Q: What does MS2 give for Al2Mg2CaN4 (Cm)?
A: The calculated VBM–CBM gap is 2.50 eV.

Q: What does optPBE-vdW give for Ni4CaO8 (R-3m) (remark: doubtful: the moment doesn't fit the electron count, so bands are partly filled on this k-mesh)?
A: The maximum local spin moment is 1.336 μB.

Q: What does PBEsol+SOC give for the (001) PtCo2 surface (I4_1/amd) (film thickness 5.5 Å)?
A: The average DOS within approximately ±0.2 eV of the Fermi level is 1.552 states/eV per atom, the maximum local spin moment is 1.931 μB and the largest magnitude of the atomic orbital moment μ_L is 0.104 μB.

Task: estimate the r2SCAN meta-GGA result for TiTaNb2Co8 (P-4m2).
Answer: average DOS within approximately ±0.4 eV of the Fermi level 1.094 states/eV per atom, spin polarization around the Fermi energy 1.14 % and maximum local spin moment 1.573 μB